Calculated properties

When a Pd dopant on a Ga site in zinc-blende GaP [F-43m, No. 216] is calculated with r2SCAN (remark: the spin is unsure), the unpaired electrons (charge 0) is 1, the unpaired electrons (charge -2) is 1, the unpaired electrons (charge -3) is 0.0, the local moment on the Pd atom (charge 0, in its PAW sphere) is 0.32 μB and the local moment on the Pd atom (charge -2, in its PAW sphere) is 0.33 μB.